DFT results

We ran N12 on hexagonal SnBaTe [P6̄m2] and found that its bulk resistivity × MFP, basal plane is 18.89 10⁻¹⁶ Ω m² and its bulk resistivity × MFP, c direction is 17.75 10⁻¹⁶ Ω m².
When Hf2ZrAg [P4/mmm] (on the lattice of Hf2NbAg) is calculated with GGA-PBEsol, the bulk resistivity × MFP, basal plane is 6.719 10⁻¹⁶ Ω m² and the bulk resistivity × MFP, c direction is 11.00 10⁻¹⁶ Ω m².
When TaNbGe [I4mm] is calculated with r²SCAN, the bulk resistivity × MFP, basal plane is 16.71 10⁻¹⁶ Ω m² and the bulk resistivity × MFP, c direction is 9.924 10⁻¹⁶ Ω m².
We ran r²SCAN on rhombohedral TaCaN₂ [R3̄m] and found that its bulk resistivity × MFP, basal plane is 9.444 10⁻¹⁶ Ω m² and its bulk resistivity × MFP, c direction is 20.68 10⁻¹⁶ Ω m².